Computed values

HSE06-D3(BJ)//r²SCAN+rVV10 gives the reaction O-AlEt(OH)* + H2O → O-Al(OH)2* + C2H6 (co-reactant's ligand exchange; following O-H* + AlEt3 → O-AlEt2* + C2H6 and then O-AlEt2* + H2O → O-AlEt(OH)* + C2H6; the grafted Al is bonded to one O and one OH of the surface) on α-cristobalite SiO₂(101) with a single-silanol density of 4.9 nm⁻² (1.63 nm² surface cell) a calculated gap of the thin slab with its surface states (before the step) of 5.81 eV, a highest occupied level of the slab (before the step, relative to vacuum) of -7.08 eV, a lowest unoccupied level of the slab (before the step, relative to vacuum) of -1.27 eV, a calculated gap of the thin slab with its surface states (at the transition state) of 6.30 eV, a calculated gap of the thin slab with its surface states (after the step, with any gaseous product gone) of 7.36 eV and a highest occupied level of the slab (after the step, with any gaseous product gone, relative to vacuum) of -8.65 eV. HSE06-D3(BJ)//r²SCAN+rVV10 predicts that the etch step (*Si)2(*SiH)SnH + H(g) → (*Si)(*SiH)SnH2 + *Si• (H• breaking the Sn-Si back bond, from the Sn side; Sn in place of the reacting Si atom) on (100) silicon with a 2×1 dimer reconstruction and every dimer atom singly H-terminated (1.18 nm² supercell) (remark: its k-points omit Γ, so the gap may be too wide) has a calculated gap of the thin slab with its surface states (before the step) of 2.08 eV, a highest occupied level of the slab (before the step, relative to vacuum) of -5.39 eV, a lowest unoccupied level of the slab (before the step, relative to vacuum) of -3.31 eV and a calculated gap of the thin slab with its surface states (with the products adsorbed) of 1.07 eV.